Computed values

Q: What does r²SCAN+rVV10 give for Na2LiBiO4 in P2/c?
A: The crystallographic density Dx is 5.74 g/cm^3, the E_compound − E_competing phases is 4 meV per atom and the cohesive energy Ec is 3.85 eV/atom.

Q: What does r²SCAN give for Ru2O5 in P42/mnm?
A: The crystallographic density Dx is 5.30 g/cm^3 and the E_compound − E_competing phases is 94 meV per atom.

Q: What does r²SCAN give for TlSr2MoReTcO12 in C2/c?
A: The crystallographic density Dx is 5.61 g/cm^3, the E_compound − E_competing phases is 12 meV per atom and the cohesive energy Ec is 5.51 eV/atom.

Q: What does r²SCAN+rVV10 give for CsGa(SO4)2 in P-3?
A: The crystallographic density Dx is 3.78 g/cm^3, the E_compound − E_competing phases is -43 meV per atom and the cohesive energy Ec is 4.56 eV/atom.

Q: What does r²SCAN give for normal spinel Mg2TiO4 in Fd-3m?
A: The crystallographic density Dx is 3.62 g/cm^3, the E_compound − E_competing phases is 0 meV per atom and the cohesive energy Ec is 5.95 eV/atom.
In the lab, Mg2TiO4 (Fd-3m) shows a density of 3.52 g/cm³ (single crystal, synthetic octahedral crystals, specific gravity).

Q: What does r²SCAN+rVV10 give for NaSn2Sb2 in R-3m?
A: The crystallographic density Dx is 5.27 g/cm^3, the E_compound − E_competing phases is 16 meV per atom, the cohesive energy Ec is 2.92 eV/atom and the Fermi-level density of states is 0.27 per eV per atom.

Q: What does r²SCAN give for Hf2GeC in P63/mmc?
A: The crystallographic density Dx is 11.59 g/cm^3, the E_compound − E_competing phases is 24 meV per atom, the cohesive energy Ec is 6.94 eV/atom and the Fermi-level density of states is 0.35 per eV per atom.

Q: What does r²SCAN+rVV10 give for tetragonal LaC2?
A: The crystallographic density Dx is 5.32 g/cm^3, the E_compound − E_competing phases is -17 meV per atom, the cohesive energy Ec is 6.88 eV/atom and the Fermi-level density of states is 0.33 per eV per atom.
When it is measured, the density is 5.25 g/cm³ (tetragonal).

Q: What does r²SCAN+U give for CuAl2O4 in Imma?
A: The crystallographic density Dx is 4.59 g/cm^3.
When CuAl2O4 (Fd-3m) is measured, the density is 4532 kg/m³ (293 K).

Q: What does r²SCAN give for Hf2TaW2C5 in P3m1?
A: The crystallographic density Dx is 14.26 g/cm^3, the E_compound − E_competing phases is 92 meV per atom, the cohesive energy Ec is 8.04 eV/atom and the Fermi-level density of states is 0.29 per eV per atom.

Q: What does HSEsol give for Ba6Lu3MgHO9Br4 in Amm2?
A: The crystallographic density Dx is 6.55 g/cm^3 and the E_compound − E_competing phases is 73 meV per atom.

Q: What does r²SCAN+rVV10 give for Pb3Se2S in Cmcm?
A: The crystallographic density Dx is 8.15 g/cm^3 and the cohesive energy Ec is 3.60 eV/atom.

Q: What does OFR2 give for IrPt14CuSi8 in P-42m?
A: The crystallographic density Dx is 14.68 g/cm^3 and the Fermi-level density of states is 0.30 per eV per atom.

Task: estimate the r²SCAN result for YCoSi3 in I4mm.
Answer: crystallographic density Dx 4.98 g/cm^3, E_compound − E_competing phases 7 meV per atom, cohesive energy Ec 5.19 eV/atom and Fermi-level density of states 0.28 per eV per atom

Task: estimate the r²SCAN result for ThRu2Be2 in Fddd.
Answer: crystallographic density Dx 9.57 g/cm^3, E_compound − E_competing phases 175 meV per atom, cohesive energy Ec 5.52 eV/atom and Fermi-level density of states 0.58 per eV per atom

Task: estimate the r²SCAN+rVV10 result for LiGeO2F in Pnma.
Answer: crystallographic density Dx 4.93 g/cm^3, E_compound − E_competing phases 57 meV per atom and cohesive energy Ec 4.82 eV/atom